## Sn4SiGe3 (P3m1), +2.4% shear strain between [0001] and [11-20]
DFT (PBE) results
average nearest-neighbor distance: 2.612 angstrom
min. Sn–1NN distance: 2.646 angstrom
maximum first-shell bond length around tin: 2.862 angstrom

## Pt2S2SeTe (P3m1, No. 156)
r2SCAN+D3(BJ) results
D_calc: 8.851 g/cm³
average nearest-neighbor distance: 2.513 angstrom
unit-cell parameter a: 3.585 angstrom
unit cell dimension c: 11.14 angstrom
average nearest-neighbor distance at the 6-coordinate Pt site: 2.537 angstrom

## SiTi (Fm-3m, No. 225), (001) plane strained biaxially by -0.5%
DFT (r2SCAN) results
remark: without LO-TO splitting
highest phonon wavenumber at q = 0 (without LO–TO splitting): 408 cm-1

## Al2AsGa2P3 (Amm2, No. 38), uniaxially strained by -1.2% along [010]
GFN1-xTB (tight binding) results
E_strain: 0.917 meV/atom
stress along the uniaxial loading direction (positive for tension): -1.129 GPa

## Pt3S2Se6Sn, ultrathin sheet, uniaxial Δa/a_0 = +0.8%, with a the shortest lattice vector
DFT (PBE) results
E_strain: 0.539 meV/atom
uniaxial membrane stress (negative in compression): 0.565 N/m

## AgAlCu (Imm2, No. 44)
DFT (PBE) results
maximum first-shell bond length around copper: 3.199 angstrom

## NaTe2Yb (R-3m, No. 166)
PET-OMat-S (machine-learned potential) results
V/N: 31 Å³ per atom

## Ce2O6PbSn (R3, No. 146), (0001) plane strained biaxially by +3%
PET-OMat-S (machine-learned potential) results
remark: doubtful
E_strain: 14.87 meV/atom
mean in-plane stress (negative in compression): 4.429 GPa

## As2K2Ti (Ibam, No. 72)
PET-OMAD-S (machine-learned potential) results
V/N: 31 Å³ per atom

## In2GaAlSbAs3 (Cm), -4.5% uniaxial strain along [100]
DFT (PBEsol) results
remark: doubtful: the gap is so narrow that the bands may be crossed or inverted
calculated min. direct gap: 0.126 eV

## Ag5AuSn2 (Pm, No. 6)
PET-OMat-S (machine-learned potential) results
E_f: 0.0 eV atom⁻¹

## AuInSb2 (P3m1, No. 156), lattice fixed to that of InGaSb2
DFT (PBEsol) results
remark: without LO-TO splitting
highest phonon wavenumber at q = 0 (without LO–TO splitting): 159 cm-1